compound & space group & case & functional & remark & result \\
\hline
rutile SnO2 & - & substitutional Cl on the O site (Cl_O), atoms exchanged with reservoirs of the pure elements & r2SCAN with HSE06 band edges & not converged with the cell's size; not checked against measurements & formation energy with Fermi level in mid gap 2.35 eV; most stable charge with Fermi level in mid gap 1 e \\
process e⁻ + Ga(SH)3 → Ga(SH)2 + SH⁻ (dissociative attachment, gas phase) & - & - & PBE0-D3(BJ)//ωB97X-D3(BJ) & not checked against measurements & thermochemical threshold energy at 0 K 1.21 eV \\
InGaZnO4 in a low-density amorphous state at 5.53 g/cm³ & - & In atom (neighbours O at 2.06, 2.19, 2.24 and 2.32 Å; H at 1.73 Å; nearest metal Zn at 2.94 Å; 1.73 Å from the defect) at an O vacancy holding one H (charge +1; as H on metal; the missing O was bonded to 3 Ga and 1 Zn; nearest metals Ga at 2.1 Å, Zn at 2.2 Å, Ga at 2.4 Å, Ga at 2.5 Å and Ga at 3.1 Å) & HSE06 ΔSCF on r2SCAN geometries & not checked against measurements; a learned potential made the glass; the structure isn't a minimum in HSE06; without the cell's charged background, about 0.2 eV higher per unit of positive charge & core-level In 3d binding-energy shift (relative to its element's mean in the defect-free film) 0.19 eV \\
Si2ON2 & Cmc2_1 & Pt at an interstitial site (Pt_i) & DFT (r2SCAN) & - & distance from the Pt atom to its nearest neighbour, N (charge +2) 2.11 Å; distance from the Pt atom to its nearest neighbour, N (charge +1) 2.27 Å; distance from the Pt atom to its nearest neighbour, N (charge 0) 2.10 Å; distance from the Pt atom to its nearest neighbour, Si (charge -2) 2.39 Å; distance from the Pt atom to its nearest neighbour, Si (charge -4) 2.42 Å \\